PBE+D3 run on Mg2ZnO3(11-20) (P-3m1), 6.0 Å thick film finished: theoretical smallest direct gap = 1.239 eV
PBE run on Sc3InN4(010) (C2/m), 6.5 Å thick film finished: theoretical smallest direct gap = 0.998 eV